Within harmonic transition-state theory on optB88-vdW//rev-vdW-DF2, the reaction RuCl2(CO)3* → RuCl(CO)3* + Cl* on Ru(0001) precovered with 11.8 Si per nm² (1.02 nm² cell) (remark: the same calculation in rev-vdW-DF2 missed its lab check on clean surfaces' barriers; the layer has a lower arrangement that the search missed; an earlier saddle may be higher; may be too fast, as any rise to the separated fragments isn't counted) is found to have a base-10 logarithm of the reactive sticking coefficient at 300 °C of 0.0.